First-principles data

the reaction MoF2* → MoF* + F* on Mo(110) precovered with 10.7 C per nm², 1.12 nm² cell by RPBE//rev-vdW-DF2 (remark: the layer has a lower arrangement that the search missed; the surface itself rearranges; the layer rearranges into a higher form than its reference, and a lower one may exist; may include a further rebuilding of the surface; the saddle is mainly another motion than the bond's breaking) -> energy of the transition state less that on the clean surface, both relative to the gas -2.62 eV
decomposition of CH3OH* to CH2OH* + H* on the (10-15) surface of ruthenium precovered with ethylbenzene at 1.8 molecules per square nanometer, 1.69 nm² cell, PhEt: ethylbenzene by r2SCAN+rVV10//rev-vdW-DF2 (remark: the same calculation in rev-vdW-DF2 missed its lab check on clean surfaces' barriers; the clean surface's cell may differ in width) -> energy of the transition state less that on the clean surface, both relative to the gas 0.50 eV